DFT results

When the etch step (*O)3SiF + HF(g) + HF(g) → (*O)2SiF2 + *OH + HF(g) (HF breaking the Si-O back bond, with a second HF as the proton's relay) on amorphous SiO2 with a free OH density of 1.4 nm⁻² (at the Si that starts bonded to F at 1.58, O at 1.63, O at 1.63 and O at 1.65 Å, whose 1.65 Å bond breaks, 1.45 nm² cell) is calculated with r2SCAN+rVV10 (remark: one patch of a glass that a learned potential made; one site of one small amorphous model; other bonds change too; the surface is metastable, as it has a lower form; charges from the smooth valence density), the net Bader charge on the Si atom involved in the reaction at the transition state is 3.26 e and the net Bader charge on the O atom involved in the reaction at the transition state is -1.54 e.
When the reaction C5HF6O2* + H* → Hhfac at a full inhibitor layer of hexafluoroacetylacetone (enol) (bound by Hhfac + NH2* → C5HO2F6* + NH3; 1.7 per nm²) on amorphous Si3N4 with 4.3×10¹⁴ cm⁻² NH2 and 4.3×10¹⁴ cm⁻² NH (1.16 nm² cell) is calculated with r2SCAN+rVV10 (remark: one patch of a glass that a learned potential made; the slab has a lower form), the net Bader charge of the reacting Si atom at the TS is 3.10 e, the net Bader charge of the reacting N atom at the TS is -1.84 e, the net Bader charge of the reacting H atom at the TS is 0.66 e and the net Bader charge of the reacting O atom at the TS is -1.18 e.